First-principles data

At the PBEsol level, MnSiO3 (space group R-3) (with the lattice vectors of MnGeO3) shows a largest spin moment on one atom of 4.210 μB.

At the r²SCAN+D3(BJ) level, V3GaO8 (space group Cm) (uniaxial [010] strain of -3.6%) shows a largest spin moment on one atom of 1.115 μB, an energy relative to the unstrained cell of 8.244 meV/atom and a uniaxial stress, positive in tension of -5.812 GPa.

According to HSE06, MnSc2S2Se2 (space group P1) has a largest spin moment on one atom of 4.479 μB.

At the HSE06 level, CaCrOSe (space group Pmn21) (remark: doubtful: it relaxed to a cell whose proportions differ from the given one's by over 8%) shows a largest spin moment on one atom of 3.034 μB.